Computed values

| Compound | System | Method | Remark | Result |
|---|---|---|---|---|
| free-standing HfO2 slab (parent phase: tetragonal P42/nmc, orientation: (001), cation layers: 8) | Miller indices referred to a 3.6 × 3.6 × 5.2 Å cell, 2 H2O adsorbed per 25 Å² surface cell on each side | r2SCAN+rVV10 | not checked against measurements; it may have no barrier to the lower form; only metastable | effective coordination number (ECoN) of cation layer 1, counted from the surface (average of the two surfaces) 7.6; effective coordination number (ECoN) of cation layer 2, counted from the surface (average of the two surfaces) 6.9; effective coordination number (ECoN) of cation layer 3, counted from the surface (average of the two surfaces) 7.2; effective coordination number (ECoN) of cation layer 4, counted from the surface (average of the two surfaces) 7.1 |
| isolated slab with 8 metal-atom layers built from bulk ferroelectric Pca21 Hf0.5Zr0.5O2 in the (110) orientation | c-axis polarization, alternating hafnium and zirconium planes, HF uptake of 3 per 37 Å² per side | r2SCAN+rVV10 | not checked against measurements | effective coordination number (ECoN) of cation layer 1, counted from the surface (average of the two surfaces) 6.5; effective coordination number (ECoN) of cation layer 2, counted from the surface (average of the two surfaces) 6.5; effective coordination number (ECoN) of cation layer 3, counted from the surface (average of the two surfaces) 6.7; effective coordination number (ECoN) of cation layer 4, counted from the surface (average of the two surfaces) 6.7 |
| isolated slab with 8 metal-atom layers built from bulk ferroelectric Pca21 ZrO2 in the (101) orientation | polar axis along c, under +3% biaxial strain, 1 OH⁻ adsorbed on the positive surface and 1 H⁺ on the negative surface per 39 Å² cell | r2SCAN+rVV10 | not checked against measurements | effective coordination number CN_eff for cation plane 1, starting from the surface with positive polarization charge 5.6; effective coordination number CN_eff for cation plane 2, starting from the surface with positive polarization charge 6.0; effective coordination number CN_eff for cation plane 3, starting from the surface with positive polarization charge 6.7; effective coordination number CN_eff for cation plane 4, starting from the surface with positive polarization charge 6.6; effective coordination number CN_eff for cation plane 5, starting from the surface with positive polarization charge 6.6; effective coordination number CN_eff for cation plane 6, starting from the surface with positive polarization charge 6.5 |